Computed values

compound  symmetry  method  result
monoclinic Zr2Ti3S2  No. 12  r²SCAN  ratio of absorption cross-section to particle volume for a small sphere suspended in water at wavelengths of 400 to 700 nm 13 μm²/μm³; ratio of absorption cross-section to particle volume for a small sphere suspended in water at wavelengths of 700 to 1350 nm 4.7 μm²/μm³
SrYAg2  Amm2  r²SCAN  plasma energy 3.54 eV; √⟨v_F²⟩ 4.74 ×10⁵ m/s; ρ0 × λ 20.3 ×10⁻¹⁶ Ω m²; ωp,min 3.05 eV; largest principal plasma frequency 3.91 eV; ρλ product along the best axis 17.1 ×10⁻¹⁶ Ω m²
Bi2NiHfO6  P21/c  r2SCAN+U  elastic stiffness constant C46 3.9 GPa
tetragonal NaTl2Ni2F7  No. 139  r2SCAN+U  enthalpy of formation -2.29 eV/atom